Simulation summary

orthorhombic In3TiAl2Sb6 [#25] was studied in HSE06, where its largest spin moment on one atom equals 1.017 μB.

tetragonal Cs2MoOBr5 [#107] (-1.5% biaxial strain in the (001) plane) was studied in PBEsol+SOC, where its largest spin moment on one atom equals 0.798 μB and its largest orbital moment on one atom, in size equals 0.023 μB.

Within PBEsol, monoclinic GdTaO4 [#13] (+1.5% shear strain between [010] and [100]) is found to have a largest spin moment on one atom of 6.870 μB, an energy relative to the unstrained cell of 0.624 meV/atom and a shear stress of 1.072 GPa.

Ba2FeO2F2 [I4/mmm] was studied in HSE03, where its largest spin moment on one atom equals 3.603 μB.

LaCoZn [P-6m2] (on the lattice of LaIrZn) was studied in r²SCAN+SOC, where its largest spin moment on one atom equals 1.569 μB and its largest orbital moment on one atom, in size equals 0.150 μB.

Within r²SCAN+rVV10, rhombohedral LiFeHf2O6 [#146] (on the lattice of LiFeTi2O6) is found to have a largest spin moment on one atom of 3.999 μB.

Within LDA (VWN), tetragonal ZrAl2Mn3 [#123] (remark: doubtful: the result may owe much to the strain of another method's geometry) is found to have a largest spin moment on one atom of 2.579 μB.

Within r2SCAN, orthorhombic Ca2CoO3 [#71] is found to have a largest spin moment on one atom of 0.924 μB.